DFT results

Compound; Symmetry; System; Functional; Calculated bandgap energy [eV]
Ba3HfMn2O9; P-3m1; +3% shear strain between [0001] and [11-20]; HSE06; 2.64